compound & space group & functional & remark & enthalpy of mixing ΔH_mix from the Fm-3m end members Rb3Bi and K3Bi [meV/atom] \\
\hline
K2RbBi & Fm-3m, No. 225 & PBE+D3 & doubtful: the cell and its end members may not have kept one structure & -22.13 \\